Computed values

## Co6HfZr2Si6 (space group C2/m), -1.5% uniaxial strain along [100]
PET-OMat-S (machine-learned potential) results
strain energy: 2.445 meV per atom
uniaxial stress (tension positive): -3.901 GPa